B_C–H complex near the interface between SiO2 and the polar faces of 4H-SiC, 6.4 Å from the SiO2/4H-SiC(0001) Si-face interface (interface 1), on the 4H-SiC side by TASK (remark: one site in one model; the passivant doesn't stay bonded at the defect; the same calculation in HSE06 missed its lab check) => defect level (0/-2) above EV of 4H-SiC 2.54 eV
V_O + 2H near the Al2O3/4H-SiC(0001) interface, 0.8 Å inside the amorphous Al2O3 layer from interface 1, which it forms with the Si face ((0001)) of 4H-SiC by HISS (remark: one site in one model; a metastable level in HSE06; the passivant doesn't stay bonded at the defect; the same calculation in HSE06 missed its lab check) => defect level (+4/+3) above EV of 4H-SiC 1.10 eV